Simulation summary

compound & space group & system & theory & remark & result \\
\hline
cristobalite-like GeSe2 & I-42d & Pb on Ge's site & HSE06 hybrid DFT & spin-orbit coupling matters here, and is left out; the host's gap may be too narrow & charge-state transition level (0/2-) referenced to the VBM 1.71 eV; charge-state transition level (0/2-) under the CBM 0.74 eV \\
ordered Ga$_{0.75}$Al$_{0.25}$P & #215 & Pt$_{Ga}$ center, ordered phase of the alloy & DD-RSH-CAM & spin-orbit coupling matters here, and is left out; less sure for a partly filled d or f shell; a charge may not be stable & charge-state transition level (2-/3-) referenced to the VBM 2.33 eV; charge-state transition level (2-/3-) under the CBM 0.04 eV \\
Mg3CdTe4 & P-43m & Ag on Cd's site, an ordered alloy & r²SCAN+rVV10 with HSE06 band edges + a polaron self-interaction correction & spin-orbit coupling matters here, and is left out; less sure for a partly filled d or f shell; may be too deep; the host's gap may be too narrow; this method missed its lab check & charge-state transition level (0/1-) referenced to the VBM 0.87 eV; charge-state transition level (0/1-) under the CBM 1.88 eV \\
wurtzite AlN & P63mc & interstitial Al, net spin 1 μB at charge 0 and 0 μB at charge -1, in a metastable form at charge -1 & DD-r²SCAN & - & charge-state transition level (0/1-) referenced to the VBM 5.93 eV; charge-state transition level (0/1-) under the CBM 0.72 eV \\
Al_i in amorphous GeSe & - & averaged over the lowest-energy site in each cell & PBEsol on r²SCAN geometries & not checked against measurements; a learned potential made the glass & charge-state transition level (3+/1+) referenced to the VBM 0.02 eV \\
gallium(III) phosphide & - & Si$_{Ga}$–Si$_{Ga}$ center, ground-state configuration in each charge state & r2SCAN meta-GGA & not checked against measurements & charge-state transition level (1+/0) referenced to the VBM 1.76 eV; ∂(ε(+1/0) − E$_{VBM}$)/∂P 2 meV/GPa; pressure coefficient of E$_C$ − ε(+1/0) -21 meV/GPa \\
4H-SiC & P63mc & Y on Si's site, on the quasi-cubic site of Si, net spin 1 μB at charge 0 and 0 μB at charge -1 & HISS & this method missed its lab check & charge-state transition level (0/1-) referenced to the VBM 1.05 eV; charge-state transition level (0/1-) under the CBM 2.63 eV \\
2H-molybdenum(IV) telluride & #194 & Mg$_{Mo}$ center & r²SCAN+rVV10 with HSE06 band edges & a charge may not be stable & charge-state transition level (1+/0) referenced to the VBM 0.11 eV; charge-state transition level (1+/0) under the CBM 1.08 eV \\
gallium(III) arsenide & - & Au$_{Ga}$ center, net magnetization 3 μB (q = +1), 2 μB (q = 0) & r2SCAN meta-GGA & the spin is unsure; one charge would lose its carrier to a band; this method missed its lab check & charge-state transition level (1+/0) referenced to the VBM -0.11 eV; charge-state transition level (1+/0) under the CBM 1.07 eV \\
elemental silicon & - & Au$_{Si}$–F$_{i}$ center, ground-state configuration in each charge state & DD-r²SCAN & the spin is unsure & charge-state transition level (1+/0) referenced to the VBM 0.34 eV; ∂(ε(+1/0) − E$_{VBM}$)/∂P 7 meV/GPa; pressure coefficient of E$_C$ − ε(+1/0) -24 meV/GPa \\
cubic scandium(III) oxide & - & F$_{O}$–Zr$_{Sc}$ center, ground-state configuration in each charge state & HSE06 hybrid DFT & not checked against measurements & charge-state transition level (1+/0) referenced to the VBM 4.80 eV; ∂(ε(+1/0) − E$_{VBM}$)/∂P 13 meV/GPa; pressure coefficient of E$_C$ − ε(+1/0) -5 meV/GPa \\
HfZrO4 & Pc & Y on Zr's site next to a vacancy of O, on the O site with 1 Hf + 2 Zr neighbours at a mean 2.11 Å, net spin 1 μB at charge +2 and 0 μB at charge +1 & r2SCAN meta-GGA & one charge would lose its carrier to a band; the host itself traps this carrier about as well; this method missed its lab check & charge-state transition level (2+/1+) referenced to the VBM -0.15 eV; charge-state transition level (2+/1+) under the CBM 4.61 eV \\